| crystal | symmetry | theory | orientationally averaged unscreened plasma frequency [eV] | orientation-averaged ρλ product [10⁻¹⁶ Ω m²] | expt. |
|---|---|---|---|---|---|
| Pd (palladium) | Fm3̄m | PBEsol | 7.462 | 4.081 | plasma energy = 6.5 eV (crystalline, Drude fit) |